{"compound": "gaseous HfCl3(OCH2CF3)", "system": "name: trichloro(2,2,2-trifluoroethoxo)hafnium", "method": "binary-encounter-Bethe (BEB) theory on Hartree-Fock orbitals with an ωB97M-V threshold", "remark": "not checked against measurements; Hartree-Fock's electronic state may differ from DFT's", "electron-impact ionization rate coefficient (Maxwellian electrons, kT = 2 eV) [m³/s]": 1.6e-16, "electron-impact ionization rate coefficient (Maxwellian electrons, kT = 3 eV) [m³/s]": 1.9e-15, "electron-impact ionization rate coefficient (Maxwellian electrons, kT = 5 eV) [m³/s]": 1.7e-14, "electron-impact ionization rate coefficient (Maxwellian electrons, kT = 10 eV) [m³/s]": 1.1e-13}
{"compound": "gaseous WCl5(NCMe)", "system": "name: (acetonitrile)pentachlorotungsten", "method": "binary-encounter-Bethe (BEB) theory on Hartree-Fock orbitals with an ωB97M-V threshold", "remark": "not checked against measurements; its ionization threshold is unsure; Hartree-Fock's electronic state may differ from DFT's", "electron-impact ionization rate coefficient (Maxwellian electrons, kT = 2 eV) [m³/s]": 5e-16, "electron-impact ionization rate coefficient (Maxwellian electrons, kT = 3 eV) [m³/s]": 4.4e-15, "electron-impact ionization rate coefficient (Maxwellian electrons, kT = 5 eV) [m³/s]": 3.1e-14, "electron-impact ionization rate coefficient (Maxwellian electrons, kT = 10 eV) [m³/s]": 1.7e-13}
{"compound": "gaseous SnF2I", "system": "name: difluoroiodotin", "method": "binary-encounter-Bethe (BEB) theory on Hartree-Fock orbitals with an ωB97M-V threshold", "remark": "not checked against measurements", "electron-impact ionization rate coefficient (Maxwellian electrons, kT = 2 eV) [m³/s]": 2.5e-16, "electron-impact ionization rate coefficient (Maxwellian electrons, kT = 3 eV) [m³/s]": 2.1e-15, "electron-impact ionization rate coefficient (Maxwellian electrons, kT = 5 eV) [m³/s]": 1.4e-14, "electron-impact ionization rate coefficient (Maxwellian electrons, kT = 10 eV) [m³/s]": 6.8e-14}
{"compound": "gaseous MoH2Cl3", "system": "name: trichlorodihydridomolybdenum", "method": "binary-encounter-Bethe (BEB) theory on Hartree-Fock orbitals with an ωB97M-V threshold", "remark": "not checked against measurements; Hartree-Fock's electronic state may differ from DFT's", "electron-impact ionization rate coefficient (Maxwellian electrons, kT = 2 eV) [m³/s]": 2.4e-16, "electron-impact ionization rate coefficient (Maxwellian electrons, kT = 3 eV) [m³/s]": 2.3e-15, "electron-impact ionization rate coefficient (Maxwellian electrons, kT = 5 eV) [m³/s]": 1.7e-14, "electron-impact ionization rate coefficient (Maxwellian electrons, kT = 10 eV) [m³/s]": 9.4e-14}
{"compound": "gaseous NbCl5(NH3)", "system": "name: amminepentachloroniobium", "method": "binary-encounter-Bethe (BEB) theory on Hartree-Fock orbitals with an ωB97M-V threshold", "remark": "not checked against measurements; Hartree-Fock's electronic state may differ from DFT's", "electron-impact ionization rate coefficient (Maxwellian electrons, kT = 2 eV) [m³/s]": 3e-16, "electron-impact ionization rate coefficient (Maxwellian electrons, kT = 3 eV) [m³/s]": 3.2e-15, "electron-impact ionization rate coefficient (Maxwellian electrons, kT = 5 eV) [m³/s]": 2.5e-14, "electron-impact ionization rate coefficient (Maxwellian electrons, kT = 10 eV) [m³/s]": 1.4e-13}
{"compound": "gaseous TeMe(SH)", "system": "name: methyl(sulfanyl)tellurium", "method": "binary-encounter-Bethe (BEB) theory on Hartree-Fock orbitals with an ωB97M-V threshold", "remark": "not checked against measurements", "electron-impact ionization rate coefficient (Maxwellian electrons, kT = 2 eV) [m³/s]": 8.1e-16, "electron-impact ionization rate coefficient (Maxwellian electrons, kT = 3 eV) [m³/s]": 5e-15, "electron-impact ionization rate coefficient (Maxwellian electrons, kT = 5 eV) [m³/s]": 2.5e-14, "electron-impact ionization rate coefficient (Maxwellian electrons, kT = 10 eV) [m³/s]": 1.1e-13}
{"compound": "gaseous RhCp(CO)", "system": "name: carbonyl(cyclopentadienyl)rhodium", "method": "binary-encounter-Bethe (BEB) theory on Hartree-Fock orbitals with an ωB97M-V threshold", "remark": "not checked against measurements; Hartree-Fock's electronic state may differ from DFT's; a ground state's spin is unsure", "electron-impact ionization rate coefficient (Maxwellian electrons, kT = 2 eV) [m³/s]": 1.1e-15, "electron-impact ionization rate coefficient (Maxwellian electrons, kT = 3 eV) [m³/s]": 5.9e-15, "electron-impact ionization rate coefficient (Maxwellian electrons, kT = 5 eV) [m³/s]": 3e-14, "electron-impact ionization rate coefficient (Maxwellian electrons, kT = 10 eV) [m³/s]": 1.3e-13}
{"compound": "gaseous 1-C4H8", "system": "name: 1-butene", "method": "binary-encounter-Bethe (BEB) theory on Hartree-Fock orbitals with an ωB97M-V threshold", "remark": "not checked against measurements", "electron-impact ionization rate coefficient (Maxwellian electrons, kT = 2 eV) [m³/s]": 2.1e-16, "electron-impact ionization rate coefficient (Maxwellian electrons, kT = 3 eV) [m³/s]": 1.8e-15, "electron-impact ionization rate coefficient (Maxwellian electrons, kT = 5 eV) [m³/s]": 1.2e-14, "electron-impact ionization rate coefficient (Maxwellian electrons, kT = 10 eV) [m³/s]": 6.6e-14}
{"compound": "gaseous Mo(Me-amd)", "system": "name: (N,N'-dimethylacetamidinato)molybdenum", "method": "binary-encounter-Bethe (BEB) theory on Hartree-Fock orbitals with an ωB97M-V threshold", "remark": "not checked against measurements; Hartree-Fock's electronic state may differ from DFT's", "electron-impact ionization rate coefficient (Maxwellian electrons, kT = 2 eV) [m³/s]": 2.3e-15, "electron-impact ionization rate coefficient (Maxwellian electrons, kT = 3 eV) [m³/s]": 9.7e-15, "electron-impact ionization rate coefficient (Maxwellian electrons, kT = 5 eV) [m³/s]": 4e-14, "electron-impact ionization rate coefficient (Maxwellian electrons, kT = 10 eV) [m³/s]": 1.6e-13}
{"compound": "gaseous La(NH2)", "system": "name: amidolanthanum", "method": "binary-encounter-Bethe (BEB) theory on Hartree-Fock orbitals with an ωB97M-V threshold", "remark": "not checked against measurements; its ionization threshold is unsure; Hartree-Fock's electronic state may differ from DFT's", "electron-impact ionization rate coefficient (Maxwellian electrons, kT = 2 eV) [m³/s]": 7.2e-15, "electron-impact ionization rate coefficient (Maxwellian electrons, kT = 3 eV) [m³/s]": 2.2e-14, "electron-impact ionization rate coefficient (Maxwellian electrons, kT = 5 eV) [m³/s]": 6.2e-14, "electron-impact ionization rate coefficient (Maxwellian electrons, kT = 10 eV) [m³/s]": 1.6e-13}
{"compound": "gaseous H2CN", "system": "name: methaniminyl radical", "method": "binary-encounter-Bethe (BEB) theory on Hartree-Fock orbitals with an ωB97M-V threshold", "remark": "not checked against measurements", "electron-impact ionization rate coefficient (Maxwellian electrons, kT = 2 eV) [m³/s]": 5.5e-17, "electron-impact ionization rate coefficient (Maxwellian electrons, kT = 3 eV) [m³/s]": 5.3e-16, "electron-impact ionization rate coefficient (Maxwellian electrons, kT = 5 eV) [m³/s]": 4e-15, "electron-impact ionization rate coefficient (Maxwellian electrons, kT = 10 eV) [m³/s]": 2.4e-14}
{"compound": "gaseous TiOBr", "system": "name: bromooxotitanium", "method": "binary-encounter-Bethe (BEB) theory on Hartree-Fock orbitals with an ωB97M-V threshold", "remark": "not checked against measurements; its ionization threshold is unsure; Hartree-Fock's electronic state may differ from DFT's", "electron-impact ionization rate coefficient (Maxwellian electrons, kT = 2 eV) [m³/s]": 3.4e-16, "electron-impact ionization rate coefficient (Maxwellian electrons, kT = 3 eV) [m³/s]": 2.6e-15, "electron-impact ionization rate coefficient (Maxwellian electrons, kT = 5 eV) [m³/s]": 1.5e-14, "electron-impact ionization rate coefficient (Maxwellian electrons, kT = 10 eV) [m³/s]": 7.2e-14}